DFT results

r2SCAN+rVV10 gives HCl/hydroxylated m-ZrO2(001), θ(HCl) = 3.7 nm⁻², bridging OH before adsorption 7.5 nm⁻² (periodic surface cell, 1.07 nm² in area) (remark: from a provisional projection) a mean ICOHP for Cl-Zr pairs where the added Cl binds to 1 Zr of -3.31 eV and an average Cl–Zr ICOBI of added Cl atoms coordinated to 1 Zr of 0.55.